Calculated properties

With scalar-relativistic r2SCAN, we obtain for the isolated neutral Cd–Re diatomic system (lowest electronic state found, spin-unrestricted) a S² expectation value at an internuclear distance of 0.4 Å of 4.68, a S² expectation value at an internuclear distance of 0.45 Å of 0.75, a S² expectation value at an internuclear distance of 0.5 Å of 0.75, a S² expectation value at an internuclear distance of 0.6 Å of 1.66, a S² expectation value at an internuclear distance of 0.7 Å of 3.76 and a S² expectation value at an internuclear distance of 0.8 Å of 3.76.
Calculations on W substituting for C in 3C-carborundum (F-43m) with HSE06 hybrid DFT yield a highest stable charge state of 2 e and a minimum stable charge state of 0.00 e.